Simulation summary

Formula & Space group & Case & Method & Electron affinity [eV] & expt. \\
\hline
β-silicon nitride & - & (0001) slab, 5.8 Å thick film & DFT (PBEsol) & 3.93 & Si3N4 (amorphous): electron affinity 2 eV \\
3R-tungsten disulfide & R3m & atomically thin sheet, 1L & r2SCAN+rVV10 & 3.83 & - \\